Computed values

We ran rev-vdW-DF2 on a CH3N(CH3)CH2CHCH2 surface species on NiSi(010) with Ni and Si in the outermost layer (axis lengths b < a < c) and found that its nearest-neighbour C_ads–Si_surf distance is 1.95 Å, its nearest-neighbour N_ads–Si_surf distance is 2.09 Å, its r_max(C–C), adsorbate-internal bonds is 1.55 Å and its longest intra-adsorbate C-N bond length is 1.51 Å.